Q: What does PBEsol ΔSCF on r²SCAN+rVV10 geometries give for a C atom (bonded to O and 2 C; one of 2 alike) of intact adsorbed acetylacetone (enol) on fluorinated monoclinic HfO2(001), with 7.6 bridging F per nm² (coverage 0.95 per nm²) (remark: its lab check passed, but had no case like this; one of several forms of this termination; the surface is metastable, as it has a lower form; less sure, as electrons probably drifted into a level that the hole pulls down)?
A: The C 1s binding energy (referenced to the vacuum level of the adsorbate-free surface, calibrated to one measured line) is 293.42 eV.